Computed values

When ZnO (11-20) grown on t-ZrO₂ (100), coincidence cell 2 is calculated with r2SCAN+rVV10 with HSE06 band edges, the valence band lineup (film measured from the substrate) is 1.05 eV and the conduction band lineup (film measured from the substrate) is -2.12 eV. We ran r2SCAN+rVV10 with HSE06 band edges on Ga₄GeO₈ (20-1) grown on CaPtF₆ (12-32), coincidence cell 2 and found that its valence band lineup (film measured from the substrate) is 0.405 eV and its conduction band lineup (film measured from the substrate) is 0.00680 eV. When Pb₂ZrTiO₆ (110) [perovskite (100)] grown on orthorhombic perovskite BaTiO₃ (100) is calculated with r2SCAN+rVV10 with HSE06 band edges, the valence band lineup (film measured from the substrate) is 0.412 eV. We ran r2SCAN+rVV10 with HSE06 band edges on Li₃PO₄ (101) grown on Zn₂SnO₄ (001) [spinel (100)] and found that its valence band lineup (film measured from the substrate) is -1.83 eV and its conduction band lineup (film measured from the substrate) is 3.32 eV. When Fm-3m BaF2(111) on Fm-3m LiCl(100) is calculated with r2SCAN+rVV10 with HSE06 band edges, the valence band lineup (film measured from the substrate) is -2.48 eV and the conduction band lineup (film measured from the substrate) is -1.54 eV. When F-43m CuBr(110) on I-42d CdSiAs2(101), fit 2 is calculated with r2SCAN+rVV10 with HSE06 band edges, the valence band lineup (film measured from the substrate) is -0.272 eV and the conduction band lineup (film measured from the substrate) is 0.461 eV. We ran r2SCAN+rVV10 with HSE06 band edges on P3221 SiO2(10-10) on P42/nmc ZrO2(100) and found that its valence band lineup (film measured from the substrate) is 0.333 eV and its conduction band lineup (film measured from the substrate) is 2.50 eV. When F-43m InP(100) on I-4 ZnIn2Se4(100) is calculated with r2SCAN+rVV10 with HSE06 band edges, the valence band lineup (film measured from the substrate) is 0.199 eV and the conduction band lineup (film measured from the substrate) is -0.236 eV. We ran r2SCAN+rVV10 with HSE06 band edges on Fm-3m PbS(100) on F-43m SiC(110) and found that its valence band lineup (film measured from the substrate) is 1.01 eV and its conduction band lineup (film measured from the substrate) is -0.774 eV. We ran r2SCAN+rVV10 with HSE06 band edges on P42/mnm SnO2(100) on P2/c MgWO4(010) and found that its valence band lineup (film measured from the substrate) is -0.263 eV and its conduction band lineup (film measured from the substrate) is -2.22 eV. When Cs₂O (0001) grown on BeSe (110) is calculated with r2SCAN+rVV10 with HSE06 band edges, the valence band lineup (film measured from the substrate) is 2.48 eV and the conduction band lineup (film measured from the substrate) is 1.42 eV. When SiO₂ (100) (I-42d) grown on MgTiO₃ (10-14), coincidence cell 2 is calculated with r2SCAN+rVV10 with HSE06 band edges, the valence band lineup (film measured from the substrate) is -1.16 eV and the conduction band lineup (film measured from the substrate) is 1.41 eV. When CaTiO₃ (001) grown on GdAlO₃ (100), coincidence cell 4 is calculated with r2SCAN+rVV10 with HSE06 band edges (remark: 4f levels left out), the valence band lineup (film measured from the substrate) is -0.166 eV and the conduction band lineup (film measured from the substrate) is -3.08 eV. We ran r2SCAN+rVV10 with HSE06 band edges on I-42m NiSi3P4(102) on F-43m BeSe(110) and found that its valence band lineup (film measured from the substrate) is 1.72 eV and its conduction band lineup (film measured from the substrate) is -0.701 eV. We ran r2SCAN+rVV10 with HSE06 band edges on NaI (100) grown on TmNiSb (100) (remark: 4f levels left out) and found that its valence band lineup (film measured from the substrate) is -3.64 eV and its conduction band lineup (film measured from the substrate) is 0.445 eV. We ran r2SCAN+rVV10 with HSE06 band edges on I-42d CaGeN2(110) on I41/a CaMoO4(001) and found that its valence band lineup (film measured from the substrate) is 1.89 eV and its conduction band lineup (film measured from the substrate) is 1.08 eV.